Q: What does binary-encounter-Bethe (BEB) theory on Hartree-Fock orbitals with an ωB97M-V threshold give for gaseous OsO2 (name: osmium dioxide) (remark: not checked against measurements; Hartree-Fock's electronic state may differ from DFT's)?
A: The electron-impact total ionization cross section (TICS) at 100 eV is 6.93 Å², the electron-impact total ionization cross section (TICS) at 200 eV is 5.96 Å², the electron-impact total ionization cross section (TICS) at 500 eV is 3.74 Å² and the electron-impact total ionization cross section (TICS) at 1000 eV is 2.33 Å².

Q: What does transition-state theory on optB88-vdW//r2SCAN+rVV10 give for the reaction O-H* + Si(nPr)(OMe)3 → O-Si(nPr)(OMe)2* + MeOH (Si(nPr)(OMe)3 = trimethoxy(propyl)silane) on amorphous HfO2 with 6.7 OH per nm² (1.19 nm² cell, gas at 10 Pa) (remark: r2SCAN+rVV10 missed its lab check on sticking probabilities; one patch of a glass that a learned potential made; other bonds change too)?
A: The lg(k_rev/s⁻¹), T = 250 °C is 3.9.